{"compound": "NbNi6Ti", "space_group": "P-6m2", "method": "r2SCAN", "mean imaginary dielectric constant ε₂ due to interband transitions at wavelengths of 800 to 2500 nm": 33}
{"compound": "Al2LiPd", "space_group": "Fm-3m", "method": "r2SCAN", "mean imaginary dielectric constant ε₂ due to interband transitions at wavelengths of 800 to 2500 nm": 6.8}
{"compound": "AgLa2Pt3Sn4", "space_group": "P-4m2", "method": "r2SCAN", "mean imaginary dielectric constant ε₂ due to interband transitions at wavelengths of 800 to 2500 nm": 24}
{"compound": "AsGe3Te3Y8", "space_group": "R-3m", "method": "r2SCAN+rVV10", "mean imaginary dielectric constant ε₂ due to interband transitions at wavelengths of 800 to 2500 nm": 11}
{"compound": "CoLa2MgSb", "space_group": "P4/mmm", "method": "r2SCAN+rVV10", "mean imaginary dielectric constant ε₂ due to interband transitions at wavelengths of 800 to 2500 nm": 27}
{"compound": "NbTcSi", "space_group": "P-62m", "method": "r2SCAN", "mean imaginary dielectric constant ε₂ due to interband transitions at wavelengths of 800 to 2500 nm": 30}
{"compound": "Sc5CuGa4", "space_group": "P4/mmm", "method": "r2SCAN", "mean imaginary dielectric constant ε₂ due to interband transitions at wavelengths of 800 to 2500 nm": 30}
{"compound": "ordered Zr0.8Ti0.2Fe", "space_group": "P4/mmm", "method": "r2SCAN", "mean imaginary dielectric constant ε₂ due to interband transitions at wavelengths of 800 to 2500 nm": 21}
{"compound": "Zr4ZnIn", "space_group": "C2/m", "method": "r2SCAN", "mean imaginary dielectric constant ε₂ due to interband transitions at wavelengths of 800 to 2500 nm": 41}
{"compound": "AuBa2Ge4Zn3", "space_group": "P-4m2", "method": "r2SCAN", "mean imaginary dielectric constant ε₂ due to interband transitions at wavelengths of 800 to 2500 nm": 31}
{"compound": "BiMgPd14", "space_group": "P4/mmm", "method": "r2SCAN", "mean imaginary dielectric constant ε₂ due to interband transitions at wavelengths of 800 to 2500 nm": 56}
{"compound": "Ga3Ge2Mg3Ni", "space_group": "P-62m", "method": "r2SCAN", "mean imaginary dielectric constant ε₂ due to interband transitions at wavelengths of 800 to 2500 nm": 27}
{"compound": "CoIr", "space_group": "I41/amd", "method": "r2SCAN", "mean imaginary dielectric constant ε₂ due to interband transitions at wavelengths of 800 to 2500 nm": 57}
{"compound": "BaCaCuTe3", "space_group": "Cmcm", "method": "r2SCAN+rVV10", "mean imaginary dielectric constant ε₂ due to interband transitions at wavelengths of 800 to 2500 nm": 9.1}
{"compound": "C3Ca2Fe2", "space_group": "C2/m", "method": "r2SCAN", "mean imaginary dielectric constant ε₂ due to interband transitions at wavelengths of 800 to 2500 nm": 16}
{"compound": "AsGeRh2Sr", "space_group": "I4mm", "method": "r2SCAN", "mean imaginary dielectric constant ε₂ due to interband transitions at wavelengths of 800 to 2500 nm": 22}